Calculated properties

* gaseous CF2O: PBE0-D3(BJ) C-O bond distance 1.17 Å, C-F bond distance 1.31 Å